First-principles data

DFT-PBEsol predicts that ZrVO4 (No. 12) has a VRH shear modulus G of 47.73 GPa, an E_Hill of 129.1 GPa, a largest on-site spin moment of 0.749 μB and a polycrystalline Poisson's ratio ν (Hill average) of 0.353.
MACE-MPA-0 (machine-learned potential) predicts that MoW3Cr2Pd2N2 (Fmmm) has a VRH shear modulus G of 99.70 GPa, an E_Hill of 267.4 GPa, a maximum phonon frequency at Γ (simulation cell) of 718.8 cm-1, an excess enthalpy over a mechanical mixture of P4/mmm Mo2CrPdN and P4/mmm W2CrPdN of -0.354 meV per atom, a polycrystalline Poisson's ratio ν (Hill average) of 0.341 and a longitudinal wave velocity of the polycrystalline aggregate of 5.737 km s⁻¹.
MEAM (force field) predicts that Mn5Co (No. 65) has a VRH shear modulus G of 43.69 GPa, an E_Hill of 119.3 GPa, a polycrystalline Poisson's ratio ν (Hill average) of 0.366, a longitudinal wave velocity of the polycrystalline aggregate of 5.204 km s⁻¹, a transverse sound velocity vt of the polycrystalline aggregate of 2.394 km s⁻¹ and a ΘD (elastic) of 349.7 K.
PET-OMat-S (machine-learned potential) predicts that Ta4Mo3WN4 (No. 107) has a VRH shear modulus G of 157.9 GPa, an E_Hill of 404.2 GPa, a maximum phonon frequency at Γ (simulation cell) of 603.7 cm-1, an excess enthalpy over a mechanical mixture of P4/nmm TaMoN and P4/nmm TaWN of -1.029 meV per atom, a polycrystalline Poisson's ratio ν (Hill average) of 0.280 and a longitudinal wave velocity of the polycrystalline aggregate of 6.123 km s⁻¹.
PET-MAD-S 1.6 (machine-learned potential) gives OsRu2Pd4 (No. 12) a VRH shear modulus G of 95.63 GPa, an E_Hill of 249.9 GPa, a maximum phonon frequency at Γ (simulation cell) of 229.3 cm-1, an excess enthalpy over a mechanical mixture of C2/m Os3Pd4 and C2/m Ru3Pd4 of 4.895 meV per atom, a polycrystalline Poisson's ratio ν (Hill average) of 0.306 and a longitudinal wave velocity of the polycrystalline aggregate of 5.020 km s⁻¹.
DFT-PBEsol predicts that Mg2Al3GaO8 (No. 166) has a VRH shear modulus G of 93.46 GPa, an E_Hill of 240.6 GPa, a maximum phonon frequency at Γ (simulation cell) of 727.6 cm-1, an excess enthalpy over a mechanical mixture of Fd-3m MgAl2O4 and Fd-3m MgGa2O4 of 5.338 meV per atom, a polycrystalline Poisson's ratio ν (Hill average) of 0.287 and a longitudinal wave velocity of the polycrystalline aggregate of 8.863 km s⁻¹.
PET-OMat-S (machine-learned potential) predicts that Hf6GeAs2 (No. 189) has a VRH shear modulus G of 65.21 GPa, an E_Hill of 168.3 GPa, an elastic modulus C11 of 219.7 GPa, an elastic modulus C12 of 91.37 GPa, an elastic modulus C13 of 100.5 GPa and an elastic modulus C33 of 183.6 GPa.
MACE-MPA-0 (machine-learned potential) gives YNi2Zn4 (P42/mnm) a VRH shear modulus G of 30.39 GPa, an E_Hill of 81.99 GPa, an elastic modulus C11 of 106.0 GPa, an elastic modulus C12 of 78.62 GPa, an elastic modulus C13 of 75.96 GPa and an elastic modulus C33 of 151.2 GPa.
PET-OMAD-S (machine-learned potential) gives Ta6NbWC4N4 (No. 42) a VRH shear modulus G of 185.5 GPa, an E_Hill of 462.3 GPa, a maximum phonon frequency at Γ (simulation cell) of 620.5 cm-1, an excess enthalpy over a mechanical mixture of Pmm2 Ta3NbC2N2 and Pmm2 Ta3WC2N2 of -8.053 meV per atom, a polycrystalline Poisson's ratio ν (Hill average) of 0.246 and a longitudinal wave velocity of the polycrystalline aggregate of 6.261 km s⁻¹.
DFT-PBEsol gives Sn2PbCdTe4 (No. 65) a VRH shear modulus G of 22.31 GPa, an E_Hill of 58.14 GPa, an excess enthalpy over a mechanical mixture of Cmmm Pb3CdTe4 and Cmmm Sn3CdTe4 of -4.594 meV per atom, a polycrystalline Poisson's ratio ν (Hill average) of 0.303, a longitudinal wave velocity of the polycrystalline aggregate of 3.284 km s⁻¹ and a transverse sound velocity vt of the polycrystalline aggregate of 1.747 km s⁻¹.
DFT-PBEsol gives TiAuTl (No. 216) a VRH shear modulus G of 35.61 GPa, an E_Hill of 96.68 GPa, an elastic modulus C11 of 146.5 GPa, an elastic modulus C12 of 96.34 GPa, an elastic modulus C44 of 45.06 GPa and a polycrystalline Poisson's ratio ν (Hill average) of 0.357.
DFT-r2SCAN predicts that Ga2STe2 (No. 8) has a VRH shear modulus G of 18.54 GPa, an E_Hill of 45.44 GPa, a polycrystalline Poisson's ratio ν (Hill average) of 0.225, a longitudinal wave velocity of the polycrystalline aggregate of 3.282 km s⁻¹, a transverse sound velocity vt of the polycrystalline aggregate of 1.954 km s⁻¹ and a ΘD (elastic) of 209.2 K.
DFT-PBEsol gives Mg3ZnGe2O8 (No. 166) a VRH shear modulus G of 92.84 GPa, an E_Hill of 236.8 GPa, a maximum phonon frequency at Γ (simulation cell) of 740.1 cm-1, an excess enthalpy over a mechanical mixture of Fd-3m Mg2GeO4 and Fd-3m Zn2GeO4 of -4.124 meV per atom, a polycrystalline Poisson's ratio ν (Hill average) of 0.275 and a longitudinal wave velocity of the polycrystalline aggregate of 7.888 km s⁻¹.
PET-OMat-S+D3(BJ) (machine-learned potential) predicts that AlIn3Br12 (C2) has a VRH shear modulus G of 7.84 GPa, an E_Hill of 19.96 GPa, a maximum phonon frequency at Γ (simulation cell) of 295.1 cm-1, an excess enthalpy over a mechanical mixture of C2/m InBr3 and C2/m AlBr3 of 4.022 meV per atom and a polycrystalline Poisson's ratio ν (Hill average) of 0.273.
rev-vdW-DF2 predicts that palladium selenite (No. 11) has a VRH shear modulus G of 14.52 GPa, an E_Hill of 37.32 GPa and a polycrystalline Poisson's ratio ν (Hill average) of 0.285.
PET-OMat-S (machine-learned potential) gives Hf6B3N2 (C2/m) a VRH shear modulus G of 114.5 GPa, an E_Hill of 283.6 GPa, a maximum phonon frequency at Γ (simulation cell) of 656.7 cm-1, a polycrystalline Poisson's ratio ν (Hill average) of 0.238, a longitudinal wave velocity of the polycrystalline aggregate of 5.274 km s⁻¹ and a transverse sound velocity vt of the polycrystalline aggregate of 3.091 km s⁻¹.
PET-MAD-S 1.6+D3(BJ) (machine-learned potential) predicts that Sn3S4Se2 (No. 12) has a VRH shear modulus G of 20.06 GPa, an E_Hill of 51.03 GPa and a polycrystalline Poisson's ratio ν (Hill average) of 0.272.
PET-OMat-S (machine-learned potential) predicts that Ta2Nb2As3P5 (P1) has a VRH shear modulus G of 83.68 GPa, an E_Hill of 206.3 GPa, a maximum phonon frequency at Γ (simulation cell) of 346.2 cm-1, an excess enthalpy over a mechanical mixture of Cm TaNbAs4 and Cm TaNbP4 of 11.83 meV per atom, a polycrystalline Poisson's ratio ν (Hill average) of 0.233 and a longitudinal wave velocity of the polycrystalline aggregate of 5.653 km s⁻¹.
HSE12 gives LiSrBi (No. 129) a VRH shear modulus G of 23.36 GPa, an E_Hill of 56.41 GPa, an elastic modulus C11 of 70.23 GPa, an elastic modulus C12 of 12.06 GPa, an elastic modulus C13 of 21.29 GPa and an elastic modulus C33 of 43.03 GPa.
PET-MAD-S 1.6 (machine-learned potential) gives Mg2YAs2 (No. 164) a VRH shear modulus G of 35.57 GPa, an E_Hill of 89.91 GPa, an elastic modulus C11 of 109.0 GPa, an elastic modulus C12 of 45.84 GPa, an elastic modulus C13 of 41.10 GPa and an elastic modulus C33 of 98.68 GPa.
SevenNet-0 (machine-learned potential) gives Ti3MoRh2 (No. 123) a VRH shear modulus G of 30.35 GPa, an E_Hill of 85.99 GPa, an elastic modulus C11 of 198.8 GPa, an elastic modulus C12 of 160.3 GPa, an elastic modulus C13 of 155.1 GPa and an elastic modulus C33 of 209.6 GPa.
DFT-PBEsol predicts that KGaPo2 (No. 140) has a VRH shear modulus G of 11.10 GPa, an E_Hill of 27.95 GPa, an elastic modulus C11 of 30.81 GPa, an elastic modulus C12 of 13.73 GPa, an elastic modulus C13 of 9.11 GPa and an elastic modulus C33 of 50.74 GPa.
PET-MAD-S 1.6+D3(BJ) (machine-learned potential) gives Sn2Ge2S3Se5 (No. 6) a VRH shear modulus G of 18.97 GPa, an E_Hill of 49.16 GPa and a polycrystalline Poisson's ratio ν (Hill average) of 0.296.
SevenNet-0 (machine-learned potential) predicts that UAu2Al2 (Cmme) (remark: not the ground state) has a VRH shear modulus G of 25.16 GPa, an E_Hill of 70.15 GPa, an elastic modulus C11 of 139.8 GPa, an elastic modulus C12 of 90.34 GPa, an elastic modulus C13 of 102.3 GPa and an elastic modulus C33 of 126.2 GPa.
MACE-MPA-0 (machine-learned potential) predicts that Hf2Zr2CoRuSi4 (No. 8) has a VRH shear modulus G of 90.65 GPa, an E_Hill of 228.3 GPa, a maximum phonon frequency at Γ (simulation cell) of 412.2 cm-1, an excess enthalpy over a mechanical mixture of C2/m HfZrCoSi2 and C2/m HfZrRuSi2 of 6.927 meV per atom, a polycrystalline Poisson's ratio ν (Hill average) of 0.259 and a longitudinal wave velocity of the polycrystalline aggregate of 5.798 km s⁻¹.
PET-OMat-S (machine-learned potential) gives Ca2PdIn (No. 123) (remark: doubtful: it relaxed to a cell whose proportions differ from the given one's by over 8%) a VRH shear modulus G of 20.48 GPa, an E_Hill of 52.90 GPa, an elastic modulus C11 of 71.68 GPa, an elastic modulus C12 of 28.38 GPa, an elastic modulus C13 of 32.51 GPa and an elastic modulus C33 of 52.93 GPa.
SOGGA predicts that NaAuC2 (No. 123) has a VRH shear modulus G of 26.11 GPa, an E_Hill of 67.26 GPa, an elastic modulus C11 of 39.31 GPa, an elastic modulus C12 of 15.50 GPa, an elastic modulus C13 of 4.53 GPa and an elastic modulus C33 of 585.9 GPa.
SevenNet-l3i5 (machine-learned potential) gives BaVSn2F8 (P-1) a VRH shear modulus G of 13.34 GPa, an E_Hill of 33.81 GPa, a polycrystalline Poisson's ratio ν (Hill average) of 0.267, a longitudinal wave velocity of the polycrystalline aggregate of 3.021 km s⁻¹, a transverse sound velocity vt of the polycrystalline aggregate of 1.702 km s⁻¹ and a ΘD (elastic) of 217.7 K.
MACE-MPA-0 (machine-learned potential) predicts that Ti6As2O (No. 12) has a VRH shear modulus G of 67.24 GPa, an E_Hill of 175.9 GPa, a polycrystalline Poisson's ratio ν (Hill average) of 0.308, a longitudinal wave velocity of the polycrystalline aggregate of 6.483 km s⁻¹, a transverse sound velocity vt of the polycrystalline aggregate of 3.413 km s⁻¹ and a ΘD (elastic) of 466.1 K.
DFT-PBEsol gives scandium aluminate perovskite (No. 62) a VRH shear modulus G of 123.5 GPa, an E_Hill of 311.8 GPa, a polycrystalline Poisson's ratio ν (Hill average) of 0.263, a longitudinal wave velocity of the polycrystalline aggregate of 9.442 km s⁻¹, a transverse sound velocity vt of the polycrystalline aggregate of 5.356 km s⁻¹ and a ΘD (elastic) of 844.5 K. Measurements on it find a shear modulus of 140 GPa (perovskite, isotropic aggregate value), a longitudinal speed of sound of 10.08 km/s (perovskite, isotropic aggregate value) and a transverse speed of sound of 5.72 km/s (perovskite, isotropic aggregate value).
PET-MAD-S 1.6+D3(BJ) (machine-learned potential) predicts that CaMg5P4 (No. 164) has a VRH shear modulus G of 42.02 GPa, an E_Hill of 103.3 GPa, an elastic modulus C11 of 130.4 GPa, an elastic modulus C12 of 45.99 GPa, an elastic modulus C13 of 30.18 GPa and an elastic modulus C33 of 106.2 GPa.
PET-OMat-S (machine-learned potential) gives SrAu3Si2 (No. 12) a VRH shear modulus G of 21.04 GPa, an E_Hill of 57.89 GPa, a polycrystalline Poisson's ratio ν (Hill average) of 0.376, a longitudinal wave velocity of the polycrystalline aggregate of 3.270 km s⁻¹, a transverse sound velocity vt of the polycrystalline aggregate of 1.460 km s⁻¹ and a ΘD (elastic) of 178.9 K.